formula  method  remark  activation barrier from the adsorbed reactant [eV]
reaction Ti(CH3CH(CH3)O)3(CH3C(CH3)O)* → Ti(CH3CH(CH3)O)3* + CH3C(CH3)O* on Al-terminated Al3Ti(110)  rev-vdW-DF2  this method missed its lab check  1.04